Simulation summary

In the lab, Nd2Zr2O7 (Fd-3m) shows a formation enthalpy of -967.24 kcal/mol, or -3.8131 eV/atom (298 K). When pyrochlore neodymium zirconate is calculated with MACE-MPA-0 (machine-learned potential), the heat of formation is -3.57 eV/atom.